Computed values

Within ωB97X-D3(BJ), gaseous Ru(C4H6)(CO)2⁻ (doublet, anion of: (butadiene)dicarbonylruthenium) is found to have a ZPE of 2.821 eV.